{"formula": "interstitial F at the (10-12) twin boundary in WC-type TaN", "case": "one solute atom per 0.69 nm²", "xc": "r2SCAN meta-GGA", "remark": "not checked against measurements", "E_seg at the most stable site, relative to a bulk TaN interstitial site (negative = bound) [eV]": -3.39}